r2SCAN+rVV10 predicts that the etch step (*Si)(*SiH)SiCl2 + HCl(g) → (*SiH)SiCl3 + *SiH (HCl breaking the Si-Si back bond; once the site has reacted with 1 HCl) on Si(110), with one H on each top Si atom (1.25 nm² cell) (remark: this method missed its lab check on barriers) has an energy barrier from the adsorbed reactants to the transition state of 1.62 eV, an E(TS) − E(separated reactants) of 1.37 eV and a reverse barrier of 3.38 eV.

rev-vdW-DF2//r2SCAN+rVV10 gives the reaction H* + H* → H2(g) (recombinative desorption) at neighbouring atoms of two dimers in one row (Si-H and Si-H) on otherwise clean Si(001)-(2×1) with one subsurface C atom directly below the reaction site (cell cross-section 2.36 nm² parallel to the surface) (remark: r2SCAN+rVV10 missed its lab check on barriers; a bare dimer is flat rather than buckled in some state; a state with two lone dangling bonds may have a lower, spin-polarized form) an E_a of 2.48 eV and a backward barrier from the adsorbed products of 0.45 eV.

r2SCAN+rVV10 gives the etch step HCl(g) → Cl (on 2 Ru) + H (on 3 Ru) (HCl breaking its H-Cl bond) on bare ruthenium (10-10) facet (simulation cell with a 0.92 nm² cross-section parallel to the surface) (remark: not checked against measurements; no saddle was found; r2SCAN+rVV10's magnetism here may be an artefact) an activation energy from the initial state of 0.00 eV.

ωB97M-V//r2SCAN+rVV10 predicts that the reaction Ru(EtCp)* + H2 → RuH* + EtCpH on methylated amorphous SiO2 (a model of SiOCH), with 2.8 Si-CH3 and 1.4 OH per nm², carrying the product of O-H* + Ru(EtCp)(dmpd) → O-Ru(EtCp)* + Hdmpd (cell footprint 1.45 nm²) (remark: not checked against measurements; from a constrained structure, not a true saddle; one patch of a glass that a learned potential made; the precursor's own reaction is doubtful; the slab may have a lower form) has an E_a from the adsorbed state of 0.96 eV and an apparent barrier (transition state vs. separated reactants) of 0.49 eV.